DFT results

| crystal | space group | system | method | remark | surface energy σ [J m⁻²] |
|---|---|---|---|---|---|
| Sc4Zn3Si(10-10) surface | R-3m | film 6.7 angstroms in thickness | r²SCAN+D3(BJ) | doubtful: it includes the strain energy of another functional's geometry | 1.74 |
| Mg2Sn5(101) surface | P4/mbm | film 7.7 angstroms in thickness | DFT (LDA) | doubtful: it includes the strain energy of another functional's geometry | 0.68 |
| ScCrO3(001) surface | Pnma | film 5.0 angstroms in thickness | DFT-PBEsol | not the ground state | 1.69 |
| CoPdNi(100) surface | C2/m | film 5.3 angstroms in thickness | DFT-r2SCAN | - | 1.86 |
| In2GaAlSe6 | C2/c | (001) surface, 5.3 Å film | DFT-r2SCAN | - | 0.15 |
| Ru2ZnO6(100) surface | P42/mnm | film 9.1 angstroms in thickness | MACE-MPA-0 (machine-learned potential) | - | 0.72 |
| Cu3Si2 | R-3m | (10-11) surface, 9.3 Å film | DFT-PBEsol | - | 1.34 |
| Zr3RuRh2 | P-3m1 | (10-10) surface, 8.0 Å film | DFT (LDA) | doubtful: it includes the strain energy of another functional's geometry | 2.04 |
| YSc2S3(11-20) surface | P-3m1 | film 3.7 angstroms in thickness | DFT-HSE06 | doubtful: it includes the strain energy of another functional's geometry | 1.05 |
| TaH2(111) surface | Fm-3m | film 20.8 angstroms in thickness | MACE-MPA-0 (machine-learned potential) | - | 1.05 |
| CaZrO3 | R3c | (11-20) surface, 5.6 Å film | DFT-PBEsol | - | 1.18 |
| TaWC2 | P-6m2 | (11-20) surface, 4.4 Å film | DFT-r2SCAN | - | 3.39 |
| PbSnTe2(11-20) surface | R3m | film 8.8 angstroms in thickness | DFT-PBEsol | - | 0.31 |
| Li2GeF6 | P42/mnm | (001) surface, 8.8 Å film | DFT-r2SCAN | - | 0.36 |
| Ag2HgGeS3Se | Cm | (010) surface, 11.9 Å film | rMS-RPBEl | doubtful: it includes the strain energy of another functional's geometry | 0.10 |
| Hf3Zn2(110) surface | P4/mmm | film 4.6 angstroms in thickness | PET-MAD-S 1.6 (machine-learned potential) | - | 1.88 |
| CeAu4Zn2(100) surface | I4/mmm | film 6.9 angstroms in thickness | MACE-MPA-0 (machine-learned potential) | - | 0.96 |
| Y2ZnAl | Fm-3m | (110) surface, 7.5 Å film | DFT-HSE06 | doubtful: it includes the strain energy of another functional's geometry | 1.19 |
| Ca3Pd2In3Ge(10-10) surface | P-62m | film 19.7 angstroms in thickness | r²SCAN+D3(BJ)-ATM | - | 1.03 |
| YAu2Ga2(100) surface | I4/mmm | film 7.9 angstroms in thickness | DFT-PBEsol | - | 1.23 |
| SrFeCoSi2(100) surface | I-4m2 | film 7.9 angstroms in thickness | DFT-PBEsol | - | 1.79 |
| Hf6Fe5Co(001) surface | Immm | film 13.2 angstroms in thickness | MACE-MPA-0 (machine-learned potential) | - | 1.93 |
| L12 Pd3Sn | Pm-3m | (311) surface, 7.2 Å film | PET-OMat-S+D3(BJ) (machine-learned potential) | - | 2.02 |
| NaBC(11-20) surface | P63/mmc | film 8.4 angstroms in thickness | DFT (LDA) | doubtful: it includes the strain energy of another functional's geometry | 1.69 |